Compound	Space group	Method	Result
Cu2RhMg3	P4/mmm	HSE06 hybrid DFT	calculated E_gap 0.0 eV
SnPb2S3	Pmmn	DFT (PBEsol)	a 4.126 angstrom; cell parameter along the b axis 12.39 angstrom; lattice constant c 5.882 angstrom; ρ_calc 6.950 g/cc; mean nearest-neighbour distance 2.843 angstrom; minimum nearest-neighbour distance 2.749 angstrom